Crystal	System	Theory	Remark	Result
amorphous InGaZnO4 of low density (5.24 g/cm³)	O atom (bonded to 1 Ga and 2 Zn; 3.44 Å from the defect) at an O vacancy (charge +2; the missing O was bonded to 1 In, 1 Ga and 1 Zn; nearest metals Ga at 2.1 Å, In at 2.4 Å, Zn at 2.4 Å, Zn at 2.8 Å and In at 3.2 Å)	r2SCAN	such values missed their lab check; a learned potential made the glass	nuclear quadrupole coupling constant C_Q of ¹⁷O 4.19 MHz; asymmetry parameter of the nuclear quadrupole interaction 0.19
amorphous HfO₂ surface with an OH density of 6.7 nm⁻²	reaction MoF6 → MoF5* + F* (with one of the surface's O pulled off it and onto the Mo in the product's settled form), at a gas pressure of 10 Pa, in a 1.19 nm² simulation cell	transition-state theory on HSE06-D3(BJ)//r2SCAN+rVV10	r2SCAN+rVV10 missed its lab check on sticking probabilities; a higher saddle may lie on the way; includes a rearrangement of the surface; one patch of a glass that a learned potential made; other bonds change too	activation energy for reaction out of the adsorbed state from the Arrhenius equation at 250 °C 0.35 eV; common logarithm of the forward reaction rate coefficient (per second, from the adsorbed state) at 250 °C 8.9
amorphous SiO₂ surface with an OH density of 4.1 nm⁻²	etch step (*O)3Si(OH) + HF(g) + H2O(g) → (*O)3SiF + H2O(g) + H2O(g) (HF replacing OH, with H2O as the proton's relay), four-coordinate silicon site, initial bond distances to oxygen 1.60, 1.63, 1.64 and 1.64 Å, 1.45 nm² cell	r2SCAN+rVV10	one patch of a glass that a learned potential made; one site of one small amorphous model; the surface is metastable, as it has a lower form	Si-F separation at the saddle point (bond formed in the reaction) 1.76 Å; O-H distance at the transition state (a bond that the reaction forms, shorter of two) 1.04 Å; O-H distance at the transition state (a bond that the reaction forms, longer of two) 1.68 Å; r(F-H) at the TS, bond broken 1.44 Å; r(O-H) at the TS, bond broken 1.01 Å; r(Si-O) at the TS, bond broken 1.70 Å